First-principles data

compound  space group  case  functional  remark  result
one Mn atom on free-standing graphene with a single C vacancy whose 3 rim atoms are replaced by N  -  at the transition state for passing through  r²SCAN+rVV10  the spin state depends on the k-mesh  Hirshfeld magnetic moment of Mn 2.83 Bohr magnetons; net magnetic moment (spin) 2 Bohr magnetons
one manganese atom on free-standing monolayer 1H-TaS₂ with oxygen in place of one sulfur of the upper face  -  where it lands from below  rev-vdW-DF2  the spin state depends on the k-mesh  Hirshfeld magnetic moment of Mn 3.50 Bohr magnetons; net magnetic moment (spin) 4.2 Bohr magnetons
Co  P6₃/mmc  substitutional Mn solute on the Co site at the core of a basal-slip ⟨a⟩ edge dislocation, Burgers vector 1/3⟨11-20⟩, line along ⟨1-100⟩, glide plane (0001), one defect per 8.7 Å of line  RPBE  the guest's moment changes sign between sites or methods  Hirshfeld-projected atomic moment of manganese at the dislocation core 3.13 Bohr magnetons
one manganese atom on an unsupported, defect-free monolayer of InSe  -  where it lands  r²SCAN+rVV10  the spin state depends on the k-mesh  Hirshfeld magnetic moment of Mn 5.24 Bohr magnetons; net magnetic moment (spin) 5 Bohr magnetons